Calculated properties

With revTPSS, we obtain for orthorhombic NbVP2 in Imm2, #44 a calculated E_gap of 0.00 eV.
With SevenNet-l3i5 (machine-learned potential), we obtain for hexagonal Au2AgSn in P-6m2, #187 ((0001)-plane biaxial strain: -0.8%) a cell volume per atom of 22.5 Å³/atom.
With DFT (r2SCAN), we obtain for Ca3TiCAs2 in P-6m2 a DOS near E_F (about ±0.2 eV) of 0.965 states/eV per atom.
With MACE-MPA-0 (machine-learned potential), we obtain for zircon-type yttrium orthovanadate (-1.5% [110] uniaxial strain) a total energy per atom referenced to zero strain of 0.653 meV/atom and a longitudinal stress in uniaxial tension (+) or compression (−) of -0.985 GPa.
With DFT (r2SCAN), we obtain for tetragonal FeMn2CSn in P4/mmm, #123 (at 2 gigapascals) (remark: doubtful) a cell volume per atom of 13.1 Å³/atom.
Calculations on rhombohedral InAlO3 in R3m, #160 ((10-10)-plane biaxial strain: -0.75%) with DFT (PBE) yield a total energy per atom referenced to zero strain of 1.302 meV/atom and a mean in-plane stress σ_∥ (positive = tensile) of -2.236 GPa.
Calculations on GeSi9 in I-4m2 (on the lattice of SnSi9) with DFT (PBE) yield a calculated E_gap of 0.61 eV.
Calculations on trigonal Cd2Zn2S3Se in P3m1, #156 with Stillinger-Weber (force field) yield a lowest optical phonon frequency at Γ (imaginary shown as negative) of 30.85 cm⁻¹.